Calculated properties

compound & space group & system & method & remark & result \\
\hline
CoPt2Ni2 & R3m & - & PET-OMat-S (machine-learned potential) & - & E_form 0.0 eV atom⁻¹ \\
CoI2 & - & atomically thin sheet, two layers, parallel, I over I & rev-vdW-DF2 & - & theoretical band gap 0.0 eV \\
MoSe2 & - & atomically thin sheet, two layers, parallel, Se over Se & HSE06@PBE & - & CBM depth below vacuum 3.5 eV \\
InGaO2 & - & atomically thin sheet, two layers, parallel, O over O & optB88-vdW & doubtful: the smearing may have much effect on the result & CBM depth below vacuum 7.4 eV \\
Ta2W2GeSi7 & Imm2 & 1 + 1 superlattice & SevenNet-l3i5 (machine-learned potential) & - & average volume per atom 14 Å3/atom \\
SnSb2Te4 & - & atomically thin sheet, two layers, parallel, Te over a deeper Te & rev-vdW-DF2 & - & unit-cell parameter a 4.351 Å; mean distance to the closest neighbouring atom 3.078 Å; thickness between the outermost atoms 24.99 Å; interlayer separation d (center to center) 13.87 Å \\
HfNbCN & R3m & - & GGA-PBE & - & average volume per atom 12 Å3/atom \\
TiCl4 & P2/c & - & vdW-DF-cx & doubtful & mh* (harmonic average over directions) 1.252 m0 \\
FeBr2 & - & sheet, two layers, parallel, Br over Fe & r2SCAN+rVV10 & - & vacuum work function 5.3 eV \\
PbI2 & - & atomically thin sheet, two layers, parallel, I over I & PBE+D3(BJ) & - & interlayer binding energy Eb of the two sheets 0.118 J/m² \\
In2SbBi & R3m & - & HSE & - & theoretical band gap 0.0 eV \\
Si3Ge3Sn2 & Pm & 1 + 1 superlattice & rSCAN & - & mean density of states in a window of roughly ±0.4 eV centred on EF 0.077 states/eV per atom \\
Ni2GeSi & Pmn21 & - & GGA-PBE & - & mean density of states in a window of roughly ±0.4 eV centred on EF 0.316 states/eV per atom \\
ScTaO4 & Cmmm & - & SevenNet-l3i5+D3(BJ) (machine-learned potential) & - & bulk modulus K 203 GPa \\
CeHfO4 & P4/nmm & 2 + 2 superlattice & GGA-PBEsol & - & E_form -3.5 eV atom⁻¹ \\
ZrHfCN & P4/mmm & - & r²SCAN & - & E_form -1.6 eV atom⁻¹ \\